DFT results

When the nearest metal to an H on metal at an O vacancy holding one H (charge -1; with two electrons trapped on metals) in amorphous In-Ga-Zn-O (In:Ga:Zn = 3:1:1) is calculated with LAK on r2SCAN geometries (remark: such values missed their lab check; a learned potential made the glass; most sites may ionize in a larger cell; some sites aren't minima in HSE06; some sites include a lasting rearrangement of the glass; most sites are probably less stable than at charge +1), the mean abs(C_Q) of ⁶⁷Zn for 14 sites with Zn as that atom is 18.6 MHz, the minimum absolute nuclear quadrupole coupling constant C_Q of zinc-67 among 14 sites where that atom is zinc is 6.1 MHz, the maximum magnitude of the ⁶⁷Zn quadrupolar coupling constant C_Q over 14 sites where that atom is Zn is 28.0 MHz, the 1σ spread in the magnitude of C_Q(⁶⁷Zn) across 14 Zn sites is 6.2 MHz, the mean magnitude of the nuclear quadrupole coupling constant C_Q of ⁶⁷Zn over the 9 sites bonded to 3 O and 1 H is 17.4 MHz and the mean magnitude of the nuclear quadrupole coupling constant C_Q of ⁶⁷Zn over the 4 sites bonded to 4 O and 1 H is 23.9 MHz. When a metal with a share of the trapped electrons at interstitial H (charge -1; with two electrons trapped on metals) in amorphous InGaZnO4 of low density (4.75 g/cm³) is calculated with HSE06 on r2SCAN geometries (remark: such values missed their lab check; a learned potential made the glass; some sites may ionize in a larger cell; some sites aren't minima in HSE06; some sites include a lasting rearrangement of the glass; most sites are probably less stable than at charge +1), the mean abs(C_Q) of ⁶⁷Zn for 8 sites with Zn as that atom is 28.7 MHz, the minimum absolute nuclear quadrupole coupling constant C_Q of zinc-67 among 8 sites where that atom is zinc is 17.4 MHz, the maximum magnitude of the ⁶⁷Zn quadrupolar coupling constant C_Q over 8 sites where that atom is Zn is 43.1 MHz and the 1σ spread in the magnitude of C_Q(⁶⁷Zn) across 8 Zn sites is 9.2 MHz. We ran LAK on r2SCAN geometries on a metal with a share of the trapped electrons at an O vacancy holding one H (charge -1; with two electrons trapped on metals) in amorphous Ga-Zn oxide (Ga:Zn = 1:1) (remark: such values missed their lab check; a learned potential made the glass; some sites may ionize in a larger cell; some sites aren't minima in HSE06; some sites include a lasting rearrangement of the glass) and found that its mean abs(C_Q) of ⁶⁷Zn for 23 sites with Zn as that atom is 28.7 MHz, its minimum absolute nuclear quadrupole coupling constant C_Q of zinc-67 among 23 sites where that atom is zinc is 14.4 MHz, its maximum magnitude of the ⁶⁷Zn quadrupolar coupling constant C_Q over 23 sites where that atom is Zn is 54.0 MHz, its 1σ spread in the magnitude of C_Q(⁶⁷Zn) across 23 Zn sites is 10.6 MHz, its mean absolute value of C_Q(Zn-67) over the 4 sites bonded to 2 O is 45.0 MHz and its mean absolute value of C_Q(Zn-67) over the 18 sites bonded to 3 O is 24.5 MHz. When a metal with a share of the trapped electrons at an O vacancy (charge 0) in indium zinc oxide (amorphous, 1 In per 5 Zn) is calculated with LAK on r2SCAN geometries (remark: such values missed their lab check; a learned potential made the glass; some sites may ionize in a larger cell; some sites include a lasting rearrangement of the glass), the mean abs(C_Q) of ⁶⁷Zn for 29 sites with Zn as that atom is 21.7 MHz, the minimum absolute nuclear quadrupole coupling constant C_Q of zinc-67 among 29 sites where that atom is zinc is 9.7 MHz, the maximum magnitude of the ⁶⁷Zn quadrupolar coupling constant C_Q over 29 sites where that atom is Zn is 55.7 MHz, the 1σ spread in the magnitude of C_Q(⁶⁷Zn) across 29 Zn sites is 12.3 MHz, the mean absolute value of C_Q(Zn-67) over the 4 sites bonded to 2 O is 42.9 MHz and the mean absolute value of C_Q(Zn-67) over the 25 sites bonded to 3 O is 18.3 MHz.